First-principles data

Calculations on AlFeCrHf (space group F-43m) with r2SCAN yield a volume of 14.6 Å³ per atom. Calculations on Sr2Ca3Bi2O2 (space group P-4m2) with PBEsol yield a volume of 25.6 Å³ per atom. With PBEsol, we obtain for the (101) surface of Pt4AgZn5 (space group P4/mmm) (8.4 Å film) a density of states within about 0.2 eV of the Fermi level of 0.331 states/eV per atom. With r2SCAN, we obtain for MgHg2Zn2Te5 (space group Cm) a lattice constant a of 7.784 Å, a lattice constant b of 4.494 Å and a lattice constant c of 18.65 Å. With LDA, we obtain for a neutral antimony self-interstitial in Ge₂SbSe₃ (space group P-1) (pure-element reservoirs, 36-atom supercell) (remark: doubtful: it includes the strain energy of another functional's geometry) a defect formation energy of 0.54 eV. Calculations on the (11-20) facet of Hf₂MgC (space group R-3m) (t_film = 8.1 Å) with TM yield a work function of 3.43 eV. Calculations on a neutral arsenic-on-platinum antisite in PtYAs (space group P6₃/mmc) (supercell of 36 atoms) with r2SCAN yield a mean outward shift of the defect site's first shell of neighbours of 0.197 Å and a largest shift of a host atom of 0.202 Å. With r2SCAN+D3(BJ)-ATM, we obtain for ZnSrC₂O₆ (space group R-3) a static permittivity of 11.7. With r2SCAN, we obtain for the (001) facet of AuYSi (space group Pnma) (t_film = 7.7 Å) a work function of 2.98 eV. With HLE17, we obtain for Ta3NbW4 (space group Pmmm) a density of states within about 0.4 eV of the Fermi level of 0.749 states/eV per atom. Calculations on the (010) facet of Fe₁₁Si (space group Cmmm) (t_film = 5.9 Å) with r2SCAN yield a work function of 4.90 eV. With HSE06, we obtain for the (110) facet of AlIn₄Mg₅ (space group P4/mmm) (t_film = 6.8 Å) (remark: doubtful: it includes the strain energy of another functional's geometry) a surface energy of 0.65 J/m². Calculations on P substituting for O (site 2 of 3) in MgO (space group Ibam) (1 in 24) with HSE06 yield a computed gap between filled and empty levels of 1.675 eV, a net spin moment of the cell of 1 μB and a largest spin moment on one atom of 0.437 μB. Calculations on a neutral O vacancy (next to 2 Al and 1 V) in AlVO4 (space group P2/c) (24-atom cell, from the pure elements) with HSE06 yield a defect formation energy of 2.65 eV. Calculations on the (101) facet of RhBa₂ (space group P4₂/mnm) (t_film = 7.7 Å) with PBEsol yield a computed band gap of 0.00 eV. Calculations on the (110) surface of NiAu2Zn (space group P4mm) (4.0 Å film) with HSE06 (remark: doubtful: it includes the strain energy of another functional's geometry) yield a surface energy of 1.11 J/m².